1. Be2CoO3 (Cmc21): r²SCAN+U net magnetization 0.00 T, FM stabilisation energy against the most favourable competing order -2.8 meV per magnetic atom